rev-vdW-DF2 gives the V_Sr[0] defect (site 2 of 4) in RhIrSr6 (Amm2, No. 38) (24-atom host supercell) a density of states within about 0.4 eV of the Fermi level of 0.606 states/eV per atom.
HSE06 gives the Mg_Ni[0] defect in NiMg5 (P-62m, No. 189) (36-atom host supercell) a density of states within about 0.4 eV of the Fermi level of 0.316 states/eV per atom.